r²SCAN+D3(BJ)-ATM run on Ti5In4Ga (P4/mmm), (110) surface, 8.3 Å film finished: surface energy = 1.61 J/m2
HSE06 run on Nb7Rh6 (R-3m), (10-11) surface, 13.3 Å film (remark: doubtful: it includes the strain energy of another functional's geometry) finished: surface energy = 2.68 J/m2
HSE06 run on (001) Br6 Hg3 Se2 Zr1 surface (P21/c), t_film = 13.5 Å finished: surface energy = 0.18 J/m2
r²SCAN+rVV10 run on (11-20) Ge1 Pd1 Ti1 surface (P-6m2), t_film = 6.4 Å (remark: doubtful: it includes the strain energy of another functional's geometry) finished: surface energy = 2.00 J/m2
LDA run on (101) Bi1 O1 S2 Te1 surface (P4/nmm), t_film = 11.3 Å (remark: doubtful: it includes the strain energy of another functional's geometry) finished: surface energy = 0.73 J/m2
HSE06 run on (10-11) Cu3 Ir2 surface (R-3m), t_film = 6.9 Å (remark: doubtful: it includes the strain energy of another functional's geometry) finished: surface energy = 2.21 J/m2
LDA run on (110) AuCd-type MoPt surface, t_film = 7.0 Å (remark: doubtful: it includes the strain energy of another functional's geometry) finished: surface energy = 3.27 J/m2
PET-OMat-S (machine-learned potential) run on (11-20) Au1 Cu2 Sn3 surface (R-3), t_film = 10.9 Å finished: surface energy = 0.64 J/m2